Simulation summary

## O vacancy near the interface of HfO2/SiO2 on Si(001) (model 2), amorphous SiO2 at its second interface with HfO2 (interface 3), 0.6 Å into the SiO2, site with 1 bonds to Hf and 1 to Si
r2SCAN results
remark: one site in one model; one charge is only metastable; the same calculation in HSE06 missed its lab check
+1/0 trap level above the silicon valence band edge: -0.24 eV

## H interstitial near the Si3N4–Si(111) interface, depth of 1.3 Å in amorphous Si3N4 from interface 2, 1 N neighbor(s) in charge state +1, 1 N neighbor(s) in charge state -1
r2SCAN results
remark: one site in one model; its rebonding leaves an atom further out short of a bond; the H stays a proton, with its electrons on the stack's own atoms; the same calculation in HSE06 missed its lab check
+1/0 trap level above the silicon valence band edge: 0.60 eV

## H interstitial near the interfaces of a ZrO2/SiO2/Si(001) gate stack, 2.4 Å into amorphous ZrO2 from interface 2 = first SiO2/ZrO2 boundary, +1 state bonded to 1 O, -1 state bonded to 2 Zr
HSE06 results
remark: one site in one model; a metastable level; the H stays a proton, with its electrons on the stack's own atoms; this method missed its lab check
0/-1 trap level above the silicon valence band edge: 0.19 eV
(0/-1) charge transition level below the CBM of Si: 0.94 eV
(0/-1) charge transition level above the VBM of amorphous SiO2: 3.66 eV
conduction band minimum of amorphous SiO2 minus the (0/-1) charge transition level: 3.82 eV
(0/-1) charge transition level above the VBM of amorphous ZrO2: 3.32 eV
conduction band minimum of amorphous ZrO2 minus the (0/-1) charge transition level: 1.74 eV

## As-for-Si substitution near the Si4O5N2/Si(001) interface, distance to interface 2 = 1.6 Å, in a-Si4O5N2, nearest neighbors 1 × N, 3 × O
HISS results
remark: one site in one model; one charge is only metastable; includes a wider rearrangement of the stack; the same calculation in HSE06 missed its lab check
0/-1 trap level above the silicon valence band edge: 1.47 eV

## an O vacancy with added 2 H near the interface of SiO2 on Si(001) (model 3), 0.4 Å into the amorphous SiO2 from interface 1
HSE06 results
remark: one site in one model; one charge is only metastable; this method missed its lab check
+2/0 trap level above the silicon valence band edge: -0.53 eV

## a Si vacancy near the interface of Hf0.5Zr0.5O2/SiO2 on Si(001), 7.2 Å into the Si from interface 1, the upper (001) face of Si against SiO2, at a site bonded to 4 Si
HSE06 results
remark: one site in one model; a nearby site is lower; a lower state of another sort isn't counted; this method missed its lab check
+1/0 trap level above the silicon valence band edge: 0.24 eV
(+1/0) charge transition level below the CBM of Si: 0.88 eV
(+1/0) charge transition level above the VBM of amorphous SiO2: 4.22 eV
conduction band minimum of amorphous SiO2 minus the (+1/0) charge transition level: 3.25 eV
(+1/0) charge transition level above the VBM of amorphous Hf0.5Zr0.5O2: 3.36 eV
conduction band minimum of amorphous Hf0.5Zr0.5O2 minus the (+1/0) charge transition level: 1.95 eV

## V_O–S complex near the Si(001)/HfO2 interface, a-HfO2, 0.3 Å from interface 1 = upper Si(001) surface in contact with HfO2
HISS results
remark: one site in one model; a metastable level in HSE06; the same calculation in HSE06 missed its lab check
+1/0 trap level above the silicon valence band edge: 0.35 eV

## O interstitial near the Si2N2O–Si(001) interface, depth of 2.6 Å in amorphous Si2N2O from interface 2, 3 Si neighbor(s) in charge state 0, 3 Si neighbor(s) in charge state -2
HISS results
remark: one site in one model; one charge is only metastable; the same calculation in HSE06 missed its lab check
0/-2 trap level above the silicon valence band edge: 2.13 eV